DFT results

With DFT-PBEsol, we obtain for a neutral Nb-site vacancy (V_Nb) (site 1 of 2) in NbSiC2 (P3m1, No. 156) (32-site supercell) a density of states N(E) averaged over approximately EF ± 0.4 eV of 0.245 states/eV per atom.

Calculations on As substituting for Te in PtTe2 (P-3m1) (1 in 18) with MACE-MPA-0 (machine-learned potential) (remark: doubtful: it includes the strain energy of another functional's geometry) yield a substitution energy E_sub of 0.48 eV.

With DFT-PBE, we obtain for NbAsO5 (P4/nmm, No. 129) a formation energy of -1.89 eV/atom.

With DFT-r2SCAN, we obtain for the (11-20) surface of B2NP (R3m) (10.1 Å film) a surface formation energy of 0.44 J/m2.